With DFT (PBEsol), we obtain for Cd on the Pd site (14-fold site) in Pd2WTiSi4 (P4/mmm) (1 in 8) a unit-cell parameter a of 4.139 Å, a lattice parameter c of 6.564 Å, an average bond length at the dopant site (14 nearest neighbors) of 2.887 Å and a change in average atomic volume of 1.710 %.

With DFT (r2SCAN), we obtain for the AlTlPAs (11-20) surface (P3m1) (8.2 Å film) a conduction band minimum below the vacuum level of 4.14 eV.

Calculations on Al6CuPtNi2Co2 (Pmm2) with DFT (PBEsol) yield a ρ of 7.410 g/cm^3, an avg. NN distance rNN of 2.483 Å, a unit-cell parameter a of 2.945 Å, a unit cell dimension b of 4.081 Å, a lattice parameter c of 12.23 Å and a Ni–neighbour distance averaged over the 8 closest atoms of 2.522 Å.

Calculations on SnGe2 (Imm2) with PBE+D3 (remark: doubtful) yield a DOS within ~0.2 eV of EF of 0.057 states/eV per atom.

With DFT (PBEsol), we obtain for the ordered Mg0.2Hg0.8Te (100) surface (I-4m2) (6.9 Å film) a specific surface energy of 0.24 J/m².

With DFT (PBE), we obtain for Al on the Cd site (next to 4 S) in ordered CdS0.75Se0.25 (Pmm2) (1 in 16) (remark: doubtful) an energy of substitution of -0.24 eV.

Calculations on a neutral Li interstitial in Ge3Si (R-3m) (32-atom cell) with DFT (PBEsol) yield a largest displacement magnitude among host-lattice atoms of 0.112 Å.

Calculations on a two-dimensional (2D) nanosheet of MoTaTe2Se2 with PBEsol+SOC (remark: doubtful: it includes the strain energy of another functional's geometry) yield a formation enthalpy of -0.50 eV per atom.